At the r2SCAN+rVV10 level, Ba8As3P2 (P2/m) shows a magnetic moment of 0.00 μB/atom.

According to r2SCAN, CuSF (P-1, No. 2) has a magnetic moment of 0.00 μB/atom.

At the r2SCAN+rVV10 level, Ca5Sb2As (Pnma, No. 62) shows a magnetic moment of 0.00 μB/atom.

At the r2SCAN+U level, MgNi2O4 (C2/m, No. 12) shows a magnetic moment of 0.29 μB/atom.

According to r2SCAN+rVV10, La4AsS2 (Cmcm, No. 63) has a magnetic moment of 0.00 μB/atom.

According to r2SCAN, Zr5C4 (R-3m, No. 166) has a magnetic moment of 0.00 μB/atom.

According to r2SCAN+rVV10, Ba2Ni2In (C2/m) has a magnetic moment of 0.00 μB/atom.

According to r2SCAN+rVV10, CsAgCu2Br6 (P-1, No. 2) has a magnetic moment of 0.00 μB/atom.

According to r2SCAN, Ba2Sr4Ca3 (C2/m, No. 12) has a magnetic moment of 0.01 μB/atom.

At the r2SCAN level, LaMnN2 (C2, No. 5) shows a magnetic moment of 0.00 μB/atom.

At the r2SCAN level, FeCoSi (P-3m1, No. 164) shows a magnetic moment of 1.00 μB/atom.

According to r2SCAN+rVV10, Ca6TeS4 (Cmcm) has a magnetic moment of 0.00 μB/atom.

According to r2SCAN, NaHgCdF6 (Pc, No. 7) has a magnetic moment of 0.00 μB/atom.

According to r2SCAN+U+rVV10, K2EuCuCl6 (P-1, No. 2) has a magnetic moment of 0.60 μB/atom.

According to r2SCAN+rVV10, PuBr2Cl3 (Cm, No. 8) has a magnetic moment of 0.00 μB/atom.

At the r2SCAN level, Cu3Ti3NbO12 (R-3, No. 148) shows a magnetic moment of 0.00 μB/atom.

According to r2SCAN+rVV10, K2NpI2Cl4 (C2/m, No. 12) has a magnetic moment of 0.00 μB/atom.

According to r2SCAN+U, MgCoFeO4 (P4_122, No. 91) has a magnetic moment of 0.00 μB/atom.

At the r2SCAN+rVV10 level, KRuCl4 (P-1, No. 2) shows a magnetic moment of 0.00 μB/atom.

At the optB88-vdW level, honeycomb lithium iridate shows a magnetic moment of 0.00 μB/atom.

According to PBE, pyrite-type nickel disulphide (remark: in its own antiferromagnetic order) has a magnetic moment of 0.00 μB/atom.

At the r2SCAN+U+rVV10 level, KMnH2Cl8 (P-1, No. 2) shows a magnetic moment of 0.17 μB/atom.

According to r2SCAN+rVV10, Ba5P3 (C2/m) has a magnetic moment of 0.00 μB/atom.

At the r2SCAN level, Y4C2Sb (Cmcm) shows a magnetic moment of 0.00 μB/atom.

At the r2SCAN+U level, MnRuO4 (I4_1md, No. 109) shows a magnetic moment of 0.00 μB/atom.

According to r2SCAN+rVV10, Sr2As (I4/mmm, No. 139) has a magnetic moment of 0.00 μB/atom.

At the r2SCAN level, KLiBiF6 (P-31c, No. 163) shows a magnetic moment of 0.00 μB/atom.

According to r2SCAN+U, MgCoMn3O8 (Cm, No. 8) has a magnetic moment of 0.46 μB/atom.

According to r2SCAN+U, cryolite-type sodium hexafluoronickelate(III) has a magnetic moment of 0.10 μB/atom.

At the r2SCAN level, Y2PtS (R-3m, No. 166) shows a magnetic moment of 0.00 μB/atom.

According to r2SCAN+U+rVV10, ZnMn3O10 (P-1, No. 2) has a magnetic moment of 0.00 μB/atom.

At the r2SCAN level, Ba3LaO4 (Pmn2_1, No. 31) shows a magnetic moment of 0.00 μB/atom.